DFT results

F substituting for O complexed with Zr substituting for Y (F_O–Zr_Y) in cubic Y2O3 (Ia-3) (charge +1, spin 1/2, on the Y site with 6 O at a mean 2.28 Å, about C1 symmetry, nucleus: Y with 6 O at 2.24 to 2.33 Å, 3.62 Å from the atom with the most spin) was studied in PBEsol on HSE06 geometries (remark: hardly checked against measurements for such a metal; the isotropic part lacks core polarization), where its isotropic ⁸⁹Y hyperfine coupling a equals -4.64 MHz and its axial ⁸⁹Y hyperfine coupling b (A∥ = a + 2b) equals -1.48 MHz.